* Pd3Si-terminated Fe2P-type Pd2Si(0001) / 4 atomic planes of hcp Ru(0001) / Pd3Si-terminated Fe2P-type Pd2Si(0001) junction, listed from the bottom up, matched at 3:19:3 surface cells, strained by up to 3.3%, each crystal's close-packed rows turned from the last one's by 3° then 3°, the two leads aligned: r²SCAN (remark: an idealized interface; a lower structure may exist) interlayer spacing (between the lower Pd2Si and the Ru) 2.32 Å, shortest Si-Ru distance (between the lower Pd2Si and the Ru) 2.37 Å, shortest Pd-Ru distance (between the lower Pd2Si and the Ru) 2.67 Å
* fcc Cu(111) / Pnma Rh2Si(010) junction, listed from the bottom up, matched at 14:2 surface cells, strained by up to 2.7%, close-packed rows parallel: r²SCAN (remark: an idealized interface) interlayer spacing (between the lower Cu and the upper Rh2Si) 2.19 Å, shortest Cu-Si distance (between the lower Cu and the upper Rh2Si) 2.40 Å, shortest Cu-Rh distance (between the lower Cu and the upper Rh2Si) 2.42 Å
* hcp Ru(0001) / 4 atomic planes of hcp Ti(0001) / fcc Rh(111) junction, listed from the bottom up, matched at 16:13:16 surface cells, strained by up to 1.2%, each crystal's close-packed rows turned from the last one's by 14° then 14°: r²SCAN (remark: an idealized interface) interlayer spacing (between the Ti and the upper Rh) 2.09 Å, shortest Ti-Rh distance (between the Ti and the upper Rh) 2.28 Å
* the fcc Ir(111) / δ-Ni2Si(010) junction, listed from the bottom up, matched at 11:2 surface cells, strained by up to 2%, each crystal's close-packed rows turned from the last one's by 1°: r²SCAN (remark: an idealized interface) interlayer spacing (between the lower Ir and the upper Ni2Si) 2.11 Å, shortest Ir-Si distance (between the lower Ir and the upper Ni2Si) 2.39 Å, shortest Ir-Ni distance (between the lower Ir and the upper Ni2Si) 2.43 Å
* hcp Ru(0001) / one sheet of 2H-TaS2 / hcp Ru(0001) junction, listed from the bottom up, matched at 13:9:13 surface cells, strained by up to 1.3%, each crystal's close-packed rows turned from the last one's by 14° then 14°, taking the sheet's zigzag rows: r2SCAN+rVV10 (remark: an idealized interface) interlayer spacing (between the 2H-TaS2 and the upper Ru) 2.22 Å, shortest S-Ru distance (between the 2H-TaS2 and the upper Ru) 2.36 Å, shortest Ta-Ru distance (between the 2H-TaS2 and the upper Ru) 3.78 Å
* Mo2N (fcc metal with ordered N in half of its octahedral holes)(001) / fcc Ir(111) junction, listed from the bottom up, matched at 6:17 surface cells, strained by up to 1.6%, each crystal's close-packed rows turned from the last one's by 4°: r²SCAN (remark: an idealized interface; a lower structure may exist) interlayer spacing (between the lower Mo2N and the upper Ir) 2.34 Å, shortest N-Ir distance (between the lower Mo2N and the upper Ir) 2.78 Å, shortest Mo-Ir distance (between the lower Mo2N and the upper Ir) 2.45 Å
* the fcc Ir(111) / 4 atomic planes of bcc Mo(110) / fcc Ir(111) junction, listed from the bottom up, matched at 15:14:15 surface cells, strained by up to 1.4%, each crystal's close-packed rows turned from the last one's by 11° then 11°, the two leads aligned: r²SCAN (remark: an idealized interface) interlayer spacing (between the Mo and the upper Ir) 2.29 Å, shortest Mo-Ir distance (between the Mo and the upper Ir) 2.49 Å
* heterophase boundary joining fcc Cu(111) to C11b-structured MoSi<sub>2</sub>(110), listed from the bottom up, matched at 3:1 surface cells, strained by up to 1.7%, close-packed rows parallel: r²SCAN (remark: an idealized interface) interlayer spacing (between the lower Cu and the upper MoSi2) 2.14 Å, shortest Cu-Si distance (between the lower Cu and the upper MoSi2) 2.55 Å, shortest Cu-Mo distance (between the lower Cu and the upper MoSi2) 2.69 Å
* MnP-type NiSi(010) / 7 atomic planes of N-terminated rock-salt TiN(111) / bcc W(110) junction, listed from the bottom up, matched at 4:15:16 surface cells, strained by up to 4.1%, close-packed rows parallel: r²SCAN (remark: an idealized interface; a lower structure may exist) interlayer spacing (between the TiN and the upper W) 1.33 Å, shortest N-W distance (between the TiN and the upper W) 2.09 Å, shortest Ti-W distance (between the TiN and the upper W) 2.72 Å
* Ta-terminated rock-salt TaN(111), 11 atomic planes thick, sandwiched between CsCl-type RuAl(110), listed from the bottom up, matched at 8:12:8 surface cells, strained by up to 3%, each crystal's close-packed rows turned from the last one's by 7° then 7°: r²SCAN (remark: an idealized interface; a layer is distorted or partly rebuilt) interlayer spacing (between the TaN and the upper RuAl) 2.28 Å, shortest N-Al distance (between the TaN and the upper RuAl) 3.63 Å, shortest N-Ru distance (between the TaN and the upper RuAl) 3.50 Å, shortest Ta-Al distance (between the TaN and the upper RuAl) 2.73 Å, shortest Ta-Ru distance (between the TaN and the upper RuAl) 2.47 Å
* junction with 4 atomic layers of NaCl-type ZrN(001) sandwiched between bcc Mo(110) electrodes, listed from the bottom up, matched at 6:4:6 surface cells, strained by up to 2%, each crystal's close-packed rows turned from the last one's by 11° then 11°: r²SCAN (remark: an idealized interface) interlayer spacing (between the lower Mo and the ZrN) 2.50 Å, shortest Mo-N distance (between the lower Mo and the ZrN) 2.22 Å, shortest Mo-Zr distance (between the lower Mo and the ZrN) 2.66 Å
* bcc Mo(110) / one sheet of graphene / bcc Mo(110) junction, listed from the bottom up, matched at 6:8:6 surface cells, strained by up to 2.3%, each crystal's close-packed rows turned from the last one's by 7° then 7°, taking the sheet's zigzag rows: r2SCAN+rVV10 (remark: an idealized interface; a layer is distorted or partly rebuilt) interlayer spacing (between the lower Mo and the graphene) 2.67 Å, shortest Mo-C distance (between the lower Mo and the graphene) 2.21 Å
* bcc Mo(110) / C11b WSi2(110) junction, listed from the bottom up, matched at 10:4 surface cells, strained by up to 0.7%, each crystal's close-packed rows turned from the last one's by 5°: r²SCAN (remark: an idealized interface; a lower structure may exist) interlayer spacing (between the lower Mo and the upper WSi2) 2.32 Å, shortest Mo-Si distance (between the lower Mo and the upper WSi2) 2.57 Å, shortest Mo-W distance (between the lower Mo and the upper WSi2) 2.70 Å
* Ru(0001)/LaSi<sub>2</sub>(100) junction between hcp Ru and ThSi<sub>2</sub>-type LaSi<sub>2</sub>, listed from the bottom up, matched at 30:3 surface cells, strained by up to 1.5%, each crystal's close-packed rows turned from the last one's by 26°: r²SCAN (remark: an idealized interface) interlayer spacing (between the lower Ru and the upper LaSi2) 2.19 Å, shortest Ru-Si distance (between the lower Ru and the upper LaSi2) 2.34 Å, shortest Ru-La distance (between the lower Ru and the upper LaSi2) 2.55 Å
* fcc Cu(111)/TaN(111)/fcc Cu(111) junction with 11 atomic layers of Ta-terminated rock-salt TaN, listed from the bottom up, matched at 13:9:13 surface cells, strained by up to 1.5%, each crystal's close-packed rows turned from the last one's by 14° then 14°, the two leads aligned: r²SCAN (remark: an idealized interface; a lower structure may exist) interlayer spacing (between the TaN and the upper Cu) 2.21 Å, shortest N-Cu distance (between the TaN and the upper Cu) 3.47 Å, shortest Ta-Cu distance (between the TaN and the upper Cu) 2.47 Å
* MnP-type NiSi(010) / one sheet of graphene / MnP-type NiSi(010) junction, listed from the bottom up, matched at 3:16:3 surface cells, strained by up to 1.9%, each crystal's close-packed rows turned from the last one's by 10° then 10°, taking the sheet's zigzag rows: r2SCAN+rVV10 (remark: an idealized interface; a lower structure may exist) interlayer spacing (between the lower NiSi and the graphene) 2.32 Å, shortest Si-C distance (between the lower NiSi and the graphene) 2.02 Å, shortest Ni-C distance (between the lower NiSi and the graphene) 2.32 Å
* hcp Ru(0001) / 4 atomic planes of bcc Mo(110) / hcp Ru(0001) junction, listed from the bottom up, matched at 15:14:15 surface cells, strained by up to 1.8%, each crystal's close-packed rows turned from the last one's by 11° then 11°: r²SCAN (remark: an idealized interface) interlayer spacing (between the lower Ru and the Mo) 2.28 Å, shortest Ru-Mo distance (between the lower Ru and the Mo) 2.45 Å
* stack of C11b MoSi<sub>2</sub>(110) (bottom), 3 atomic layers of N-terminated rocksalt TiN(111) (middle) and C11b MoSi<sub>2</sub>(110) (top), listed from the bottom up, matched at 3:7:3 surface cells, strained by up to 0.8%, each crystal's close-packed rows turned from the last one's by 19° then 19°: r²SCAN (remark: an idealized interface) interlayer spacing (between the lower MoSi2 and the TiN) 1.66 Å, shortest Si-N distance (between the lower MoSi2 and the TiN) 1.82 Å, shortest Si-Ti distance (between the lower MoSi2 and the TiN) 2.98 Å, shortest Mo-N distance (between the lower MoSi2 and the TiN) 2.13 Å, shortest Mo-Ti distance (between the lower MoSi2 and the TiN) 2.75 Å
* Si-terminated fluorite CoSi2(111) / 4 atomic planes of bcc Mo(110) / Si-terminated fluorite CoSi2(111) junction, listed from the bottom up, matched at 8:15:8 surface cells, strained by up to 3%, each crystal's close-packed rows turned from the last one's by 5° then 5°, the two leads aligned: r²SCAN (remark: an idealized interface) interlayer spacing (between the lower CoSi2 and the Mo) 2.06 Å, shortest Si-Mo distance (between the lower CoSi2 and the Mo) 2.38 Å, shortest Co-Mo distance (between the lower CoSi2 and the Mo) 2.73 Å
* D023 Al3Zr(114) / 4 atomic planes of hcp Ru(0001) / D023 Al3Zr(114) junction, listed from the bottom up, matched at 2:18:2 surface cells, strained by up to 3%, close-packed rows parallel, the two leads aligned: r²SCAN (remark: an idealized interface; a lower structure may exist) interlayer spacing (between the lower Al3Zr and the Ru) 2.17 Å, shortest Al-Ru distance (between the lower Al3Zr and the Ru) 2.52 Å, shortest Zr-Ru distance (between the lower Al3Zr and the Ru) 2.69 Å
* fcc Rh(111) / 4 atomic planes of W2N (fcc metal with ordered N in half of its octahedral holes)(001) / fcc Rh(111) junction, listed from the bottom up, matched at 15:5:15 surface cells, strained by up to 2%, each crystal's close-packed rows turned from the last one's by 4° then 4°, the two leads aligned: r²SCAN (remark: an idealized interface; a layer is distorted or partly rebuilt; a lower structure may exist) interlayer spacing (between the lower Rh and the W2N) 2.33 Å, shortest Rh-N distance (between the lower Rh and the W2N) 2.52 Å, shortest Rh-W distance (between the lower Rh and the W2N) 2.36 Å
* fcc Cu(111)/bcc W(110)/fcc Cu(111) sandwich with 4 atomic layers of W, listed from the bottom up, matched at 9:7:9 surface cells, strained by up to 1.7%, each crystal's close-packed rows turned from the last one's by 7° then 7°, the two leads twinned: r²SCAN (remark: an idealized interface) interlayer spacing (between the W and the upper Cu) 2.24 Å, shortest W-Cu distance (between the W and the upper Cu) 2.61 Å
* fcc Cu(111) / 7 atomic planes of Ta-terminated rock-salt TaN(111) / 4 atomic planes of hcp Ru(0001) / fcc Cu(111) junction, listed from the bottom up, matched at 13:9:12:13 surface cells, strained by up to 1.6%, each crystal's close-packed rows turned from the last one's by 14° then 30° then 16°, the two leads aligned: r²SCAN (remark: an idealized interface; a lower structure may exist) interlayer spacing (between the Ru and the upper Cu) 2.28 Å, shortest Ru-Cu distance (between the Ru and the upper Cu) 2.46 Å
* stack of C11b WSi<sub>2</sub>(110) (bottom), 7 atomic layers of Ti-terminated rocksalt TiN(111) (middle) and C11b WSi<sub>2</sub>(110) (top), listed from the bottom up, matched at 3:7:3 surface cells, strained by up to 1%, each crystal's close-packed rows turned from the last one's by 19° then 19°: r²SCAN (remark: an idealized interface) interlayer spacing (between the lower WSi2 and the TiN) 2.32 Å, shortest Si-N distance (between the lower WSi2 and the TiN) 3.43 Å, shortest Si-Ti distance (between the lower WSi2 and the TiN) 2.47 Å, shortest W-N distance (between the lower WSi2 and the TiN) 3.66 Å, shortest W-Ti distance (between the lower WSi2 and the TiN) 2.65 Å